Within HSE06, GaAl<sub>2</sub>In<sub>2</sub>P<sub>3</sub>S<sub>3</sub> (space group Pmm2, No. 25) (remark: doubtful: it includes the strain energy of another functional's geometry) is found to have an E<sub>mix</sub> (ref. In<sub>2</sub>Ga<sub>3</sub>P<sub>3</sub>S<sub>3</sub> and In<sub>2</sub>Al<sub>3</sub>P<sub>3</sub>S<sub>3</sub>, both Pmm2) of -7.935 meV/atom.

Within r²SCAN, the (001) surface plane of NbVO<sub>4</sub> (space group P2/c, No. 13) (7.5 Å film) is found to have a γ<sub>surf</sub> of 1.5 J/m^2.

ZrCuF<sub>6</sub> (space group C2/m, No. 12) was studied in r2SCAN+rVV10, where its calculated energy band gap equals 0.9 eV.

PtCo<sub>6</sub>Rh (space group P4/mmm, No. 123) was studied in PBEsol, where its net magnetization equals 1.4 μB/atom.

Within TASK, the (100) surface plane of HgPdCs<sub>2</sub>Cl<sub>6</sub> (space group I4/mmm, No. 139) (14.8 Å film) is found to have an ionization potential (IP) of 6.1 eV.

Within PBEsol, AuRu<sub>2</sub>Y<sub>3</sub> (space group P4/mmm, No. 123) is found to have an atomic volume of 20 Å^3/atom.

ZrCu2Zn (space group Fm-3m) was studied in HSE06 (remark: doubtful: it includes the strain energy of another functional's geometry), where its ΔH<sub>f</sub> equals -0.2 eV per atom.

Ga substituting for Pb (site 1 of 2) in MgPb4Se5 (space group C2/m) (1 in 12) was studied in DD-RSH-CAM (remark: doubtful: a missing or small moment may come from starting with too little spin, or none), where its calculated widest DOS gap near the Fermi level E<sub>F</sub> equals 0.331 eV, its calculated E<sub>LUMO</sub> − E<sub>HOMO</sub> equals 0.000 eV, its total spin moment per cell equals 0.000 μ_B and its largest on-site spin moment equals 0.000 μ_B.

Within LDA, the (100) surface plane of SnScSr (space group P4/nmm, No. 129) (4.8 Å film) is found to have a DOS near E<sub>F</sub> (about ±0.2 eV) of 1.818 states/eV per atom.

Within PBEsol, C substituting for O (3-fold site) in MgRh2BiO6 (space group R3) (1 in 24) is found to have a substitution energy of 4.3 eV.

The neutral point defect V<sub>Se</sub> (site 1 of 4) in GaIn<sub>3</sub>Te<sub>2</sub>Se<sub>2</sub> (space group P3m1, No. 156) (48-atom cell, from the pure elements) was studied in r2SCAN+D3(BJ), where its ΔE<sub>f</sub> equals 2.9 eV.

Within MS-PBEl, the neutral point defect V<sub>C</sub> (site 2 of 2) in Ti<sub>5</sub>C<sub>4</sub>O (space group R-3m, No. 166) (40-atom cell) is found to have a DOS near E<sub>F</sub> (about ±0.4 eV) of 0.317 states/eV per atom.